Computed values

Formula  Space group  Case  Method  Remark  Result
In₂GaP₂As  Immm  15 GPa  MS2  -  DOS within ~0.2 eV of EF 0.428 states/eV per atom
Ir₂Al₃  P6₃/mmc  6 GPa  DFT (PBEsol)  -  DOS within ~0.2 eV of EF 0.318 states/eV per atom
MnWC₂  P6₃/mmc  -  MGGAC  doubtful: a missing or small moment may come from starting with too little spin, or none  DOS within ~0.2 eV of EF 0.417 states/eV per atom
TiCrIrZn  F-43m  under uniaxial strain of -3% in the [001] direction  WC  -  DOS within ~0.2 eV of EF 0.275 states/eV per atom; average Fermi velocity 2.166 10⁵ m/s; spin polarization around the Fermi energy -66.39 %; maximum site-projected spin moment 2.611 μ_B; magnetocrystalline anisotropy energy (positive for an easy axis) -0.119 meV atom⁻¹; magneto-crystalline anisotropy energy (MAE) per volume (positive values favour an easy axis) -1.398 MJ/m³